bixbyite indium oxide, Mg replacing In, charge +1, spin 1, on the In site with 6 O at a mean 2.19 Å, about C1 symmetry, nucleus: In with 6 O at 2.12 to 2.32 Å, 4.28 Å from the atom with the most spin
functional: DD-PBE0 on HSE06 geometries
remark: a lower, rearranged state exists; the isotropic part lacks core polarization
isotropic ¹¹⁵In hyperfine coupling a: -61.6 MHz
axial ¹¹⁵In hyperfine coupling b (A∥ = a + 2b): 1.71 MHz

InGaZnO4 (P2/m), N on O's site next to a vacancy of O, Ga and Zn ordered in rows, charge 0, spin 1/2, on the O site with 2 Ga and 2 Zn at a mean 1.99 Å and the O site with 2 Ga and 2 Zn at a mean 2.03 Å, about C1 symmetry, nucleus: In with 6 O at 2.14 to 2.22 Å, 3.6 Å from the atom with the most spin
functional: DD-PBE0 on HSE06 geometries
remark: this charge is never the stable one; the isotropic part lacks core polarization
isotropic ¹¹⁵In hyperfine coupling a: 66.7 MHz
axial ¹¹⁵In hyperfine coupling b (A∥ = a + 2b): 1.87 MHz